Task: estimate the LAK on r²SCAN geometries result for a Zn atom (bonded to 4 O; 3.35 Å from the defect) at interstitial H (charge -1; as H on metal; nearest metals Zn at 1.7 Å, In at 2.1 Å, Zn at 2.9 Å, Ga at 3.0 Å and In at 3.2 Å) in glassy InGaZnO₄ (remark: such values missed their lab check; a learned potential made the glass; usually not the lowest form at this charge; includes a lasting rearrangement of the glass).
Answer: ⁶⁷Zn quadrupole coupling constant (C_Q) 21.1 MHz

Task: estimate the HSE06 on r²SCAN geometries result for a Zn atom (bonded to 4 O; 2.58 Å from the defect) at interstitial H (charge -1; as H on metal; nearest metals Zn at 1.7 Å, Zn at 1.8 Å, Zn at 2.5 Å, Zn at 2.6 Å and Zn at 3.0 Å) in a-InZnO (In:Zn = 1:3) (remark: such values missed their lab check; a learned potential made the glass; usually not the lowest form at this charge; includes a lasting rearrangement of the glass; the sign means little, as η is near 1).
Answer: ⁶⁷Zn quadrupole coupling constant (C_Q) 20.7 MHz